Computed values

r²SCAN gives Bi2 Cu1 K1 S4 [No. 36] a calculated direct band gap of 0.88 eV.

r²SCANh gives As12 Be8 Bi1 P3 Sn8 [No. 5] (anion: P) a ΔE_hydrolysis (to PH3) of -2.60 eV per H₂O.

RPBE predicts that the (40-1) surface of SrCu2Sn2 [C2/m] (remark: relaxed again to a volume 9% larger than its try's) has an adsorption energy of atomic hydrogen at the GGA-RPBE level of 0.23 eV, an adsorption energy of atomic sulfur at the GGA-RPBE level of -1.24 eV and a RPBE adsorption energy of H relative to that of S of 1.47 eV.

the study of a defect (r²SCAN+rVV10, against HSE06's band edges) gives a substitutional Ni impurity at the Ga site in CuAu-ordered In0.5Ga0.5Sb a defect formation energy (DFE) with EF at the center of the band gap, under defect-favoring growth conditions of 1.39 eV.